{"formula": "Cu3Au2", "case": "film, in (001) orientation,, approx. thickness 15 Å, Ag instead of the outermost Au", "xc": "MS0", "electronic density of states near the Fermi level (within about 0.2 eV) [states/eV per atom]": 0.319}
{"formula": "CuPd2Ca2", "case": "film, in (100) orientation,, film thickness ~7 Å, plane indexed on the ordered lattice, Sr replacing the outermost Ca atoms", "xc": "DFT-HSE06", "electronic density of states near the Fermi level (within about 0.2 eV) [states/eV per atom]": 0.314}
{"formula": "RbEuAsS3", "sg": "P21/c", "xc": "DFT-PBEsol", "maximum spin magnetic moment on a single atom [μB]": 6.776}
{"formula": "InTi3N", "sg": "Cmmm", "case": "neutral nitrogen interstitial, 30-site supercell, all Δμ = 0 relative to the elemental phases", "xc": "DFT-HSE06", "remark": "doubtful: it includes the strain energy of another functional's geometry", "defect formation enthalpy ΔHf [eV]": -1.1}